| Crystal | Case | Theory | Remark | Infrared band strength per cell for out-of-plane polarisation [km/mol] |
|---|---|---|---|---|
| amorphous SiO₂ surface with 4.1 OH groups per nm² | band of the O-H stretch of hydrogen-bonded OH bonded to Si (the lower in wavenumber of 2 such; one mode per cell) at the reacting site after the step O-SiHCl2* + H2O → O-SiHCl(OH)* + HCl (earlier: SiHCl3 binds at O-H and loses Cl as HCl), 1.5 nm² cell | rev-vdW-DF2 | not checked against measurements; one small patch, and a learned potential made the glass; the product may have lower forms | 5.7 |
| silicon (100)-(2×1) surface with one NH₂ group and one hydrogen atom per dimer and the groups lined up on one side of the row | band of the wag of NH2 bonded to Si (mixed with the Si-N stretch of NH2 bonded to Si; 3 modes per cell) at the reacting site before the step N-H* + SiMe3(NMe2) → N-SiMe3* + HNMe2, 1.2 nm² cell | DFT-PBEsol | not checked against measurements; less sure, as it couples to atoms that were held | 160 |